SiO2 on Si0.5Ge0.5(001) strained to Si, Si atom (bonded to 1 H at 1.48 Å, 2 O at 1.64 to 1.65 Å and 1 Si at 2.31 Å; bonded to the added H; 0.2 Å into the Si0.5Ge0.5 from the interface) at interstitial H (charge 0; spin moment 1 μB; 0.6 Å into the amorphous SiO2 from the interface) in a stack; PBEsol ΔSCF on HSE06 geometries (remark: atoms' shifts narrowly missed their lab check; one small model of the interface; the alloy is an ordered stand-in; includes a wider rearrangement of the stack; the frozen core made Si's shifts 12% too large in test molecules); Si 2p core-level shift in the initial-state approximation, with respect to the same atom in the absence of the defect: -0.19 eV; final-state term of ΔE_B(Si 2p) relative to the same atom in the defect-free model: -0.06 eV
amorphous In-Zn-O with In:Zn = 5:1, O atom (bonded to 4 In; 3.46 Å from the defect) at an O vacancy (charge +2; the missing O was bonded to 3 In; nearest metals In at 2.3 Å, In at 2.5 Å, In at 2.8 Å, In at 3.2 Å and In at 3.2 Å); DFT (r2SCAN) (remark: such values missed their lab check; a learned potential made the glass); ¹⁷O quadrupolar coupling constant C_Q: 1.40 MHz; EFG asymmetry parameter η: 0.76
the gas-phase protolysis HfF4 + H2O2 → Hf(OOH)F3 + HF; ωB97M-V//ωB97X-D3(BJ) (remark: this method missed its lab check on transition metals' reaction enthalpies); enthalpy of reaction at 298 K: 28.5 kJ/mol; Δ_rG(100 °C, 1 bar): 29.9 kJ/mol; Δ_rG(200 °C, 1 bar): 30.4 kJ/mol; Δ_rG(300 °C, 1 bar): 30.7 kJ/mol; Δ_rG(400 °C, 1 bar): 30.9 kJ/mol
free-standing graphene sheet with one Se atom on it and a V_6 pore (one missing hexagon) whose 6 edge atoms are replaced by O; r2SCAN+rVV10 (remark: r2SCAN+rVV10 missed the one such barrier measured; the atom probably desorbs more easily than it passes; assumes that the spin changes freely); energy barrier for passing through the sheet from the landing site: 1.34 eV
diamond cubic Si in Fd-3m, Bi on Si's site next to Zn on Si's site, charge 0, spin 1/2, about Cs symmetry, nucleus: Zn with 3 Si at 2.33 to 2.44 Å and 1 Bi at 2.66 Å, part of the defect, 2.44 Å from the atom with the most spin; hybrid DFT (HSE06) (remark: probably depends on the cell's size); C_Q(⁶⁷Zn): -36.9 MHz; EFG asymmetry parameter η: 0.55; N↑ − N↓ in the atom's Voronoi cell: 0.115 electrons; s-projected spin magnetization within the atom's PAW sphere: -0.003 electrons; p contribution to the site's PAW-sphere spin magnetisation: 0.059 electrons; d-projected spin magnetization within the atom's PAW sphere: 0.007 electrons
NH2/NH-terminated β-Si3N4(0001) (6.0 NH2 nm⁻², 6.0 NH nm⁻²), band of the twist of NH2 bonded to Hf and Si (mixed with the wag of NH2 bonded to Hf and Si; 2 modes per cell) at the reacting site before the step N-HfCl3* + N2H4 → N-HfCl2(NHNH2)* + HCl (earlier: HfCl4 binds at N-H and loses Cl as HCl), 1.5 nm² cell; rev-vdW-DF2 (remark: not checked against measurements); per-cell infrared absorption intensity for light polarized normal to the surface: 13 km/mol
cubic O3Y2, calcium substitutional on yttrium (Ca_Y), on the Y site with 6 O neighbours at a mean 2.28 Å, net spin 1 μB at charge 0 and 0 μB at charge -1; HISS (remark: the same atoms are lower as another defect; such values missed their lab check); vertical emission energy for radiative electron capture at charge state 0: 3.81 eV
a single Sn adatom on Zr(0001); RPBE (remark: the same calculation in r2SCAN+rVV10 missed its lab check on metal adatoms; the program warned about an electronic state; the slab's magnetism may be an artefact); adatom adsorption energy E_ads (gas-phase atom as zero, negative if bound): -3.622 eV
dried amorphous SiO2 substrate with exposed, strained silicon sites and 1.4 × 10¹⁴ free OH groups per cm², surface Si atom (bonded to 4 O, and to N of the adsorbate; 1.4 Å below the adsorbate-free surface's top heavy atom) beside intact adsorbed Sn(NMe2)4, coverage 0.69 per nm²; r2SCAN ΔSCF on r2SCAN+rVV10 geometries (remark: its lab check passed, but had no case like this; one small patch, and a learned potential made the glass; the surface is metastable, as it has a lower form); BE(Si 2p3/2) relative to E_vac of the surface prior to adsorption (single-line experimental calibration): 109.03 eV; silicon 2p3/2 core-electron binding energy shift (ΔCEBE) from the same level in the substrate: 0.22 eV; initial-state contribution to the substrate-referenced silicon 2p3/2 binding-energy shift: 0.70 eV; core-hole screening contribution to the Si 2p3/2 BE shift relative to the substrate signal: -0.48 eV
amorphous In-Ga-Zn oxide (In:Ga:Zn = 10:1:1), In atom (bonded to 6 O; 3.64 Å from the defect) at interstitial H (charge +1; as a hydroxyl; nearest metals Ga at 2.4 Å, In at 2.6 Å, In at 2.8 Å, In at 2.9 Å and Zn at 3.2 Å); LAK on r2SCAN geometries (remark: such values missed their lab check, which had only other elements; a learned potential made the glass; includes a lasting rearrangement of the glass); quadrupole coupling constant C_Q of ¹¹⁵In: -131 MHz
gaseous GaC13H27O2 in the saturated vapor over solid Ga2(C5H9O2)2(C4H9)4 (C5H9O2 has SMILES [O-]CC1CCCO1, C4H9 has SMILES [CH2-]C(C)C), molecular crystal, space group P-1, 1 formula unit per primitive cell, hypothetical packing copied from the Al analogue; r2SCAN-D4//rev-vdW-DF2 (remark: the same calculation in rev-vdW-DF2 missed its lab check on differences between like compounds; melting and decomposition are ignored; this method overstates metal-organics' vapor pressures, on average over tenfold); y_i at T_sat(1 Torr): 0.0030
N_O defect near the Al2O3-on-Al0.25Ga0.75N(0001) interface, 1.0 Å into the amorphous Al2O3 from interface 1, the Ga face, (0001), of Al0.25Ga0.75N against Al2O3, at a site bonded to 2 Al + 1 Ga; hybrid DFT (HSE06) (remark: one site in one model; shallow levels aren't counted; a nearby site is lower; a lower state of another sort isn't counted; includes a wider rearrangement of the stack; a more oxidized form may be more stable); q(E_F = E_VBM), Al0.25Ga0.75N: 4 e; stable charge state at the CBM of Al0.25Ga0.75N: -1 e
monoclinic P21/c HfO2 co-doped with Y (3.12%) and V (3.12%) on the cation sublattice, stress-free, one quasi-random Hf30YVO64 cell; DFT (LDA) (remark: not checked against measurements); E − E_Pca2_1: -45.9 meV per formula unit
amorphous HfO2 with 6.7 OH per nm², N atom (bonded to 2 C and Si, and to Hf of the surface) of intact adsorbed SiH3(NMe2), coverage 0.84 per nm²; HSE06 ΔSCF on r2SCAN+rVV10 geometries (remark: not checked against measurements; one small patch, and a learned potential made the glass); core-level N 1s binding-energy shift (relative to N bonded to 2 C and Si in gaseous SiH3(NMe2)): -0.41 eV
amorphous Ga-Zn-O with Ga:Zn = 1:2, Zn atom (neighbours O at 1.92, 1.95, 2.04 and 2.23 Å; nearest metal Zn at 2.87 Å; 5.14 Å from the defect) at an O vacancy holding one H (charge 0; as H on metal; the missing O was bonded to 1 Ga and 3 Zn; nearest metals Ga at 1.7 Å, Zn at 2.0 Å, Zn at 2.8 Å, Zn at 3.1 Å and Ga at 3.5 Å); DFT (r2SCAN) (remark: a learned potential made the glass; the structure isn't a minimum in HSE06; it may ionize in a larger cell; this form is never the stable one in HSE06); s-projected atomic spin population (PAW sphere): 0.008 electrons; p spin population ρ_p inside the atom's PAW sphere: 0.006 electrons; local d spin magnetization in the PAW sphere: 0.004 electrons
gaseous Ru(CO)3(N2), name: tricarbonyl(dinitrogen)ruthenium; binary-encounter-Bethe (BEB) theory on G0W0 levels//ωB97X-D3(BJ) (remark: not checked against measurements); maximum total ionisation cross section by electron impact: 18.5 Å²; electron impact energy at maximum σ_ion: 86 eV
amorphous In-Ga-O with In:Ga = 1:2, nearest metal to an H on metal at an O vacancy holding two H (charge +2); HSE06 on r2SCAN geometries (remark: such values missed their lab check; a learned potential made the glass; some sites aren't minima in HSE06; some sites include a lasting rearrangement of the glass); magnitude of the ⁷¹Ga quadrupole coupling constant C_Q, averaged over 8 sites where the metal is Ga: 26.2 MHz; lowest gallium-71 quadrupolar coupling magnitude C_Q across 8 sites where the atom is gallium: 13.2 MHz; upper end of the range of unsigned ⁷¹Ga quadrupole couplings C_Q at 8 such gallium sites: 38.4 MHz; std. dev. (1σ) of abs(C_Q) for ⁷¹Ga over 8 sites where the atom is Ga: 8.2 MHz; ⁷¹Ga mean absolute C_Q over 4 sites bonded to 3 O and 1 H: 23.3 MHz; ⁷¹Ga mean absolute C_Q over 4 sites bonded to 4 O and 1 H: 29.0 MHz
4H-CSi in P63mc, silicon–fluorine defect pair (Si_C–F_i), on the hexagonal site of C, net spin 0 μB at charge +1 and 1 μB at charge 0, in a metastable form at charge +1; hybrid DFT (HSE06) (remark: one charge is never the lowest (negative U); one vibration describes it poorly; from an extrapolated curve; such values missed their lab check); Huang-Rhys parameter for charge state 0, from the relaxed geometry of charge state +1: 50
amorphous mixed oxide of indium, gallium and zinc in the atomic proportions 5:1:6, O atom (bonded to 1 In and 3 Zn; 3.60 Å from the defect) at interstitial H (charge -1; as a hydroxyl; nearest metals Zn at 2.3 Å, Zn at 2.4 Å, Zn at 2.5 Å, In at 2.5 Å and Zn at 2.8 Å); DFT (r2SCAN) (remark: such values missed their lab check; a learned potential made the glass; it may ionize in a larger cell; metals trap two of the electrons, and in HSE06 such forms are almost never as stable as charge +1); ¹⁷O quadrupolar coupling constant C_Q: 1.85 MHz; EFG asymmetry parameter η: 0.86
rhombohedral AlLaO3 in R-3c, gallium interstitial (Ga_i), in the lowest form on its migration path; DFT (PBEsol) (remark: rough, as the host's stress is far from linear; a rival form or path lies close; not checked against measurements); charge-state +3 relaxation volume, Fermi level pinned to the valence band edge: 21.2 Å³; defect relaxation volume in charge state +3 at E_F = E_CBM: 17.7 Å³
a-In-Ga-Zn-O (In:Ga:Zn = 3:2:1) containing an O_i defect, at a site where it rests at charge 0 as a peroxide ion, with O bonded to Ga at 1.88 Å, In at 2.26 Å, and O bonded to In at 2.10 Å, In at 2.24 Å, Fermi level at the conduction band minimum, against ½O2; HSE06 (relaxed in HSE06) (remark: a learned potential made the glass; not checked against measurements, and a related check on crystals missed; one site in one model); defect formation energy E^f[X^q] for q = 0: 0.80 eV; defect formation energy E^f[X^q] for q = -1: 0.48 eV; defect formation energy E^f[X^q] for q = -2: -1.00 eV
alpha-Al2O3 in R-3c, interstitial Mo, net spin 1 μB at charge +5 and 2 μB at charge +4; HISS (remark: the same atoms are lower as another defect; an unsure charge correction; this method missed its lab check); (4+/5+) thermodynamic transition level above the valence band edge: 0.85 eV; (4+/5+) thermodynamic transition level below the conduction band edge: 8.60 eV
FE PbTiO3 (tetragonal, P4mm, (001) orientation) contacted on both sides by VN(001) electrodes shorted together, 16 cation planes thick, ending in TiO2 below and PbO above, rock-salt VN strained to fit the film, abrupt single-domain model, polarized toward the top interface, at the interface that the polarization points toward; r2SCAN+rVV10 (remark: not checked against measurements; the electrode is strained by up to 5.3%); d_int (last cation plane of the film to first plane of the electrode): 2.74 Å; first-layer buckling of the electrode: 0.35 Å; net charge of the nearer electrode half by Bader partitioning, normalised to interface area: 0.67 e/nm²; mean Bader charge on the outermost oxygen atoms of the film: -1.18 e; maximum height of the film's O atoms above its outermost cation plane: -0.32 Å
zinc-blende SiC (3C, F-43m) containing 7.6×10²⁰ B atoms/cm³ in place of 1.56% of the Si atoms, periodic array of neutral dopants, at the undoped r2SCAN lattice, no spin-orbit coupling; HSE06 on r2SCAN geometries (remark: not checked against measurements); v_doped/v_undoped (band velocity at the Fermi surface, supercell folding corrected): 0.98; spectral weight retained by the unfolded band at E_F: 92 %; B character of the band at the Fermi surface: 1.4 %; wavefunction weight of the undoped band on the replaced atom at k_F: 0.4 %